Formula & System & Method & Remark & Result \\
\hline
substitution step from [SiO(OH)$_{3}$]⁻ to [Si(C$_{7}$H$_{4}$O$_{3}$)(OH)$_{3}$]⁻ in water (C$_{7}$H$_{6}$O$_{3}$ consumed, H$_{2}$O released) & ligand, in any protonation state: salicylate & ωB97M-V/C-PCM//B3LYP-D4 with no outer waters & not checked against measurements, and ωB97M-V/SMD's mean absolute error on binding constants is 8.1 log units & log_10 K (25 °C) 7.1 \\
polar orthorhombic (Pca21) ZrO2 with Te on 12.5% of the cation sites & stress-free, one quasi-random Zr28Te4O64 cell, uniform polarization reversal with oxygen crossing the cation planes, through Pbcm & PBEsol & the same calculation in r2SCAN+rVV10 missed its lab check; real films switch at far lower fields & forward-switching intrinsic E$_{c}$, from the steepest gradient of the energy–polarization path 16.5 MV/cm; backward-switching intrinsic E$_{c}$, from the steepest gradient of the energy–polarization path 16.9 MV/cm \\
Co substituting for Al at the Σ5 (310)[001] symmetric tilt grain boundary in CsCl-type RuAl & one solute atom per 0.84 nm² & r²SCAN & not checked against measurements & E$_{seg}$,min (from a substitutional site in bulk RuAl, negative if bound) -0.24 eV \\
Ru/Co(0001) (single adatom, 3% biaxial tensile strain) & - & RPBE & - & closest Co separation at the energetically most favourable adsorption site 2.37 angstrom; adatom height at the lowest-energy site, relative to the outermost atom of the clean surface 1.79 angstrom; q$_{Bader}$ at the most stable adsorption site -0.14 e; adatom local spin magnetic moment, magnitude, by Hirshfeld analysis at the energetically most favorable site 2.06 μB; hcp versus fcc hollow energy difference, hcp minus fcc -0.089 eV \\